DFT results

Q: What does r2SCAN+rVV10 give for Y4PoTe5 (space group Fdd2)?
A: The magnetization M is 0.00 μB per atom.

Task: estimate the r2SCAN+D4 result for V3O7 (space group P21/c).
Answer: theoretical electronic band gap 0.50 eV